First-principles data

Sc2CO in R-3m, neutral O vacancy, 28-atom cell, from the pure elements | r2SCAN | formation energy E_f 6.9 eV
Cd₂SSe in P3m1, #156, point defect S_Se⁰, 36-atom cell, from the pure elements | PET-OMAD-S (machine-learned potential) | formation energy E_f -0.2 eV
gallium(II) telluride, point defect Ga_Te⁰ in a sheet, 36-atom cell, Te-rich | PBE (remark: doubtful: it includes the strain energy of another functional's geometry) | formation energy E_f 2.8 eV
Sc₂Se₂Te, point defect V_Te⁰ in a sheet, 35-atom cell, from the pure elements | PBE | formation energy E_f 2.4 eV
TiMo₂Si₆ in C222, #21, point defect Bᵢ⁰, 36-atom cell, from the pure elements | optB88-vdW (remark: doubtful: it includes the strain energy of another functional's geometry) | formation energy E_f 1.8 eV
rubidium hexafluorostannate in P-3, #147, point defect V_Rb⁰, 27-atom cell, from the pure elements | SCAN (remark: doubtful: it includes the strain energy of another functional's geometry) | formation energy E_f 7.9 eV
AlGaN2 in P-4m2, neutral Ga vacancy, 32-atom cell, from the pure elements | PBEsol (remark: doubtful: the cell, or its vacuum, may be too small for this result) | formation energy E_f 6.8 eV
InGaAl₂N₄ in Pmm2, #25, point defect Gaᵢ⁰, 32-atom cell, from the pure elements | PBE+D3 (remark: doubtful: it includes the strain energy of another functional's geometry) | formation energy E_f 7.4 eV
Ti₂Pt₂GeSi in R3m, #160, point defect V_Ge⁰, 24-atom cell, from the pure elements | revPBE (remark: doubtful: it includes the strain energy of another functional's geometry) | formation energy E_f 3.4 eV
Ru₃Rh in P-6m2, #187, point defect V_Rh⁰, 36-atom cell, Ru-rich | PBE | formation energy E_f 2.3 eV
K₂PdC₂ in P-3m1, #164, point defect V_C⁰, 30-atom cell, from the pure elements | SevenNet-0+D3(BJ) (machine-learned potential) | formation energy E_f 2.6 eV
rhombohedral antimony, point defect Bᵢ⁰, 32-atom cell, from the pure elements | r2SCAN (remark: doubtful: it includes the strain energy of another functional's geometry) | formation energy E_f 3.0 eV
wurtzite AlN in P63mc, neutral H interstitial, 48-atom cell, N-rich | PET-OMat-S (machine-learned potential) | formation energy E_f 2.8 eV
RhCuAl₄ in I422, #97, point defect Al_Cu⁰, 24-atom cell, from the pure elements | PET-OMat-S (machine-learned potential) | formation energy E_f 0.5 eV
Bi2O2Se in I4/mmm, neutral Se interstitial, 25-atom cell, from the pure elements | PBEsol | formation energy E_f 2.3 eV
zinc silicate phase II, point defect V_Si⁰, 28-atom cell, from the pure elements | PBE+D3 (remark: doubtful: it includes the strain energy of another functional's geometry) | formation energy E_f 13.9 eV
Hf2GeSiO8 in I-4, neutral O interstitial, 24-atom cell, from the pure elements | SCAN (remark: doubtful: it includes the strain energy of another functional's geometry) | formation energy E_f 2.5 eV
InAlGa₂O₆ in Cm, #8, point defect V_Ga⁰ (site 2 of 2), 30-atom cell, from the pure elements | LDA (remark: doubtful: it includes the strain energy of another functional's geometry) | formation energy E_f 9.4 eV
Hf₄CN₃ in Pm-3m, #221, point defect V_Hf⁰ (next to 6 N), 32-atom cell, from the pure elements | r2SCAN (remark: doubtful: it includes the strain energy of another functional's geometry) | formation energy E_f 2.3 eV
Ga₃Al₂Sb₅ in Cm, #8, point defect V_Sb⁰ (site 4 of 5), 30-atom cell, from the pure elements | vdW-DF-cx (remark: doubtful: it includes the strain energy of another functional's geometry) | formation energy E_f 3.1 eV
VSeO4 in P21/c, neutral O vacancy (next to 1 Se and 2 V), 48-atom cell, from the pure elements | optB88-vdW (remark: doubtful: it includes the strain energy of another functional's geometry) | formation energy E_f 3.0 eV
SnSi₅C₆ in P3m1, #156, point defect V_C⁰ (site 4 of 6), 48-atom cell, from the pure elements | PBEsol | formation energy E_f 3.6 eV
Ga₄Al₂P₃As₃ in P3m1, #156, point defect Al_P⁰ (site 3 of 3), 36-atom cell, from the pure elements | PBEsol (remark: doubtful) | formation energy E_f 3.1 eV
HfTiO4 in I-4m2, neutral Hf-on-Ti antisite, 30-atom cell, from the pure elements | PET-OMat-S (machine-learned potential) | formation energy E_f -1.6 eV